DFT results

crystal	symmetry	method	result	measured
BiGeTe3	P-31m, trigonal	r²SCAN+D4	net spin moment 0.0 μB/atom	-
Lu2Ni2Sn	Cmmm	r2SCAN meta-GGA	crystallographic density D_x 10.27 g/cm3; atomization energy per atom 4.85 eV atom⁻¹; N(E_F) 0.568 per eV per atom	-
BiLuO	P4/nmm, tetragonal	HSE06 hybrid DFT	formation energy per atom -2.1 eV atom⁻¹	-
CoS2	Pa-3	DFT (PBE)	net spin moment 0.3 μB/atom	saturation moment per atom = 0.28 μB (ground state)
CdHgCs2F6	Fm-3m, cubic	PBE0	net spin moment 0.0 μB/atom	-
Ti2PdS4	Cm, monoclinic	r2SCAN meta-GGA	mean atomic volume 19 Å³ per atom	-
BaNiC2O6	R-3, rhombohedral	r2SCAN meta-GGA	largest atom-resolved magnetic moment 1.69 Bohr magnetons; volume magnetization μ_0M 0.00 T; lowest energy among non-FM spin configurations, referenced to FM -4.7 meV per magnetic atom	-
Ca2GeSiN4	Pbca, orthorhombic	r2SCAN meta-GGA	crystallographic density D_x 3.88 g/cm3; formation energy ΔE_cp relative to the most competing phases 0 meV per atom; atomization energy per atom 5.10 eV atom⁻¹	-
MnCuO3	P-1, triclinic	DFT (PBE)	crystallographic density D_x 5.57 g/cm3; formation energy ΔE_cp relative to the most competing phases 22 meV per atom; atomization energy per atom 4.57 eV atom⁻¹; N(E_F) 0.23 per eV per atom	-
HgZr3	Pm-3n, cubic	r2SCAN meta-GGA	B_0 110 GPa	-
OsLaAs2	Pmma, orthorhombic	r2SCAN meta-GGA	formation energy per atom -0.8 eV atom⁻¹	-
Zn2BaLi2O4	C2/m, monoclinic	r2SCAN meta-GGA	ν of the most intense IR absorption 405 cm^-1; IR intensity of the strongest mode 823 km/mol per formula unit; total integrated infrared absorption intensity per unit volume 45.07 km/mol per Å³; fraction of the total IR intensity in the strongest line 17 %; maximum zone-center phonon frequency without the nonanalytic correction 607 cm^-1	-